DFT results

HSE06 on r²SCAN+rVV10 geometries gives Pmn21-HfO<sub>2</sub> (polar orthorhombic) as a freestanding (101) slab 6 cation layers thick (Miller indices referred to the 3.4 × 5.1 × 3.8 Å cell, 1 H<sub>2</sub>O per face per 26 Å² surface cell, face labels follow the polarization of the film as cut) (remark: not checked against measurements; the film left that phase as it relaxed, and what it became depends on the search; sensitive to the arrangement of H) a vacuum level difference between the polar faces (positive minus negative) of -0.34 eV.